DFT results

At the DFT-LDA level, L12 Rh3Ta (#221) shows a density of states within about 0.2 eV of the Fermi level of 0.509 states/eV per atom and a mean Fermi velocity of 5.526 10⁵ m/s. At the DFT-LDA level, O4Zr3 (#139) shows a density of states within about 0.2 eV of the Fermi level of 0.209 states/eV per atom. At the LDA (VWN) level, CdPtW (#129) ((001) in-plane biaxial strain of -3%) shows a density of states within about 0.2 eV of the Fermi level of 0.406 states/eV per atom. At the r2SCAN meta-GGA level, H2NiTi2 (#139) shows a density of states within about 0.2 eV of the Fermi level of 0.882 states/eV per atom.